Within r²SCAN+rVV10, a surface Mo atom (bonded to 10 Mo, and to 3 C of the adsorbate; 0.1 Å above the adsorbate-free surface's top heavy atom) beside the adsorbed product of the step RuCp2 → Ru(C5H5)* + C5H5* on clean Mo(110) (adsorbed at an areal density of 0.89/nm²) (remark: the product may have lower forms) is found to have a min. Mo-Mo bond distance of 2.72 Å, a longest Mo–Mo bond of 3.19 Å, a distance from Mo to the nearest C atom of the adsorbate of 2.25 Å and a d_max(Mo–C) to the adsorbate of 2.56 Å.